Simulation summary

alpha-quartz SiO2 (space group P3221), aluminum-on-silicon substitution next to interstitial sodium (Al_{Si}–Na_{i}), charge 0, C1 symmetry, atom: the defect's Al, with 4 O as neighbours
functional: r2SCAN meta-GGA
largest principal self-force constant with all other atoms frozen: 39.1 eV/Å²
on-site force constant along the intermediate principal axis (all other atoms fixed): 31.1 eV/Å²
on-site IFC (softest axis, other atoms fixed): 23.6 eV/Å²

Si, interstitial oxygen next to interstitial oxygen (O_{i}–O_{i}), charge 0, Cs symmetry, atom: the other of the defect's two O, with 2 Si as neighbours
functional: r2SCAN meta-GGA
largest principal self-force constant with all other atoms frozen: 49.2 eV/Å²
on-site force constant along the intermediate principal axis (all other atoms fixed): 12.4 eV/Å²
on-site IFC (softest axis, other atoms fixed): 1.98 eV/Å²

polar orthorhombic HfO2 (space group Pca21), interstitial hydrogen next to interstitial hydrogen (H_{i}–H_{i}), charge 0, C1 symmetry, atom: the other of the defect's two H, with 1 H and 3 Hf as neighbours
functional: r2SCAN meta-GGA
largest principal self-force constant with all other atoms frozen: 35.5 eV/Å²
on-site force constant along the intermediate principal axis (all other atoms fixed): 4.73 eV/Å²
on-site IFC (softest axis, other atoms fixed): 1.70 eV/Å²
ΔZPE (H − D, harmonic approximation): 78 meV

4H-SiC (space group P63mc), Cl on C's site next to Si on C's site, 4H polytype, charge +1, Cs symmetry, atom: the defect's Si, with 4 Si as neighbours
functional: r2SCAN meta-GGA
remark: the structure may be metastable in r2SCAN
largest principal self-force constant with all other atoms frozen: 31.5 eV/Å²
on-site force constant along the intermediate principal axis (all other atoms fixed): 29.2 eV/Å²
on-site IFC (softest axis, other atoms fixed): 23.4 eV/Å²